Calculated properties

According to hybrid DFT (HSE06), Zn8N4HF3 (No. 21) (remark: doubtful: the cell and its end members may not have kept one structure) has an excess enthalpy over a mechanical mixture of I41/amd Zn2NF and I41/amd Zn2NH of -3.992 meV per atom.